trigonal FrAu3S2 in P-3m1, same cell size and shape as FrAg3S2 by HSE06 → calculated min. direct gap 2.573 eV
CsI2 in C2/m, +1% biaxial strain in the (100) plane by HSE06 → calculated min. direct gap 2.377 eV
tetragonal Cd4SrO5 in I4/m by GW (G0W0 from r2SCAN) → calculated min. direct gap 1.948 eV
monoclinic CaP3 in C2/m by AM05 (remark: doubtful: the gap is so narrow that the bands may be crossed or inverted) → calculated min. direct gap 0.440 eV
BaSrBi2S5 in Cm, +3.6% shear strain between [100] and [010] by AM05 → calculated min. direct gap 1.419 eV
rhombohedral Sr3Bi2Se6 in R-3m, ε = -1.5% along [1-100], all other strain components zero by HSE06+D3(BJ) → calculated min. direct gap 1.282 eV
rhombohedral SnSi3 in R3m, +0.8% isotropic strain within the (0001) plane by GW (G0W0 from HSE06) → calculated min. direct gap 1.075 eV
orthorhombic InGa3PAs3 in Amm2 by TPSSh → calculated min. direct gap 0.763 eV